Within GGA-PBEsol, Pb<sub>3</sub>Sn<sub>2</sub>S<sub>5</sub> in No. 12 (remark: doubtful: it relaxed to a cell whose proportions differ from the given one's by over 8%) is found to have a cell volume per atom of 24.9 Å³/atom.

Within PBEsol+DMFT, the point defect Fe<sub>Be</sub> in zinc-blende BeTe (on 1 of 16 sublattice sites) is found to have a largest paramagnetic-state d-shell local moment at long times of 3.831 μB and a largest instantaneous d-shell magnetic moment of 3.860 μB.

La<sub>2</sub>Ru<sub>2</sub>GeSi in No. 99 was studied in GGA-PBEsol, where its average DOS within approximately ±0.4 eV of the Fermi level equals 0.700 states/eV per atom, its Hill-averaged shear modulus G<sub>H</sub> equals 40.03 GPa, its modulus of elasticity (Hill average) equals 102.8 GPa, its elastic stiffness coefficient c<sub>11</sub> equals 181.0 GPa, its elastic stiffness coefficient c<sub>12</sub> equals 77.08 GPa and its elastic stiffness coefficient c<sub>13</sub> equals 40.81 GPa.

Within WC, the point defect Mn<sub>Al</sub> in AlB<sub>2</sub> in No. 191 (on 1 of 24 sublattice sites) (remark: doubtful: it includes the strain energy of another functional's geometry) is found to have a substitutional energy of -0.54 eV.

Within PET-OMat-S (machine-learned potential), Ti<sub>4</sub>AuC<sub>2</sub>As in No. 187 is found to have a wavenumber of the lowest-lying optical phonon at the Brillouin zone centre (negative if imaginary) of 72.00 1/cm.

Within HISS, SrCuNiF<sub>6</sub>(1 0 0) surface in No. 5 (10.8 Å slab) is found to have a highest spin magnetic moment among all atomic sites of 1.808 μB.

Within r²SCAN, Li<sub>2</sub>MnTeO<sub>6</sub> in No. 5 is found to have a highest spin magnetic moment among all atomic sites of 2.622 μB.

Within r²SCAN, the point defect Ga<sub>Ge</sub> in Ba<sub>3</sub>NiGe<sub>2</sub>O<sub>8</sub> in No. 164 (on 1 of 4 sublattice sites) is found to have a total spin moment m<sub>s</sub> of the cell of 5 μB and a highest spin magnetic moment among all atomic sites of 1.996 μB.

CdZn3S4 in P-4m2 was studied in r²SCAN, where its lattice constant a equals 3.878 angstrom and its lattice parameter c equals 11.12 angstrom.

The (001) surface of BaCdO2 in Pnma (11.9 Å film) was studied in r²SCAN, where its CBM depth below vacuum equals 3.54 eV.

Within HSE06, the (110) surface of Ba5AgZn4 in P4/mmm (11.3 Å film) is found to have a computed bandgap energy of 0.00 eV.

The point defect Cd<sub>In</sub> in MgSc<sub>2</sub>In in No. 123 (on 1 of 8 sublattice sites) was studied in HISS, where its average DOS within approximately ±0.4 eV of the Fermi level equals 0.463 states/eV per atom.

A neutral Al vacancy (5-fold site) in Sr3Al11 in Immm (42-atom cell, Al-rich) was studied in r²SCAN, where its E<sub>f</sub> equals 0.85 eV.

A (10-10) film of RhPdAs (about 11 Å thick (on the ordered crystal's own axes), with Ni for the outermost Pd) was studied in HISS, where its work function φ equals 4.87 eV.

Within HSE06, the point defect Sb<sub>i</sub><sup>0</sup> in In<sub>7</sub>P<sub>6</sub>Sb in No. 1 (28 atoms per supercell, pure elements as reference) (remark: doubtful: it includes the strain energy of another functional's geometry) is found to have an E<sub>f</sub> of 3.63 eV.

V<sub>2</sub>Se<sub>3</sub>(0 1 0) surface in No. 8 (15.5 Å slab) was studied in GGA-PBEsol, where its work function φ equals 4.75 eV.

Within HSE06, Pd substituting for Zn in chalcopyrite ZnSnAs2 in I-42d (1 in 8) is found to have a computed energy gap between occupied and unoccupied states of 0.000 eV.

Al<sub>2</sub>PAs(1 0 0) surface in No. 31 (5.9 Å slab) was studied in PBEsol+D3(BJ), where its ionisation energy equals 5.56 eV.

The point defect S<sub>Se</sub> (next to 4 Ca and 2 Y) in CaYSe<sub>2</sub> in No. 123 (doped with 12.5% sulfur) was studied in LDA, where its average DOS within approximately ±0.4 eV of the Fermi level equals 0.318 states/eV per atom.

Within GGA-PBEsol, Pt substituting for Ge in α-quartz GeO2 in P3121 (1 in 9) is found to have a total spin moment m<sub>s</sub> of the cell of 2 μB and a highest spin magnetic moment among all atomic sites of 0.742 μB.

Ca<sub>4</sub>Mg<sub>2</sub>Co<sub>3</sub>Rh in No. 5 was studied in GGA-PBEsol, where its mean Rh–neighbor distance (3 nearest neighbors) equals 2.570 angstrom and its mean Co–neighbor distance (3 nearest neighbors) equals 2.512 angstrom.

Co<sub>3</sub>NiCu<sub>2</sub>(11-20) surface in No. 187 (6.2 Å slab) was studied in HISS (remark: doubtful: the run may have ended in a false, metastable or unconverged electronic or spin state), where its work function φ equals 4.20 eV.

Within GGA-PBEsol, VSnO<sub>2</sub>(11-20) surface in No. 166 (7.6 Å slab) (remark: doubtful) is found to have a surface energy γ of 0.64 J/m2.

Within r²SCAN, the point defect Sb<sub>Hf</sub> in a sheet of HfZr<sub>2</sub>S<sub>6</sub> (on 1 of 4 sublattice sites) is found to have a lattice constant a of 6.384 angstrom, a vertical distance between the top and bottom atoms of 2.881 angstrom, an average nearest-neighbor distance at the 6-coordinate dopant site of 2.589 angstrom and a per-atom area change ΔA/A<sub>0</sub> of 0.685 %.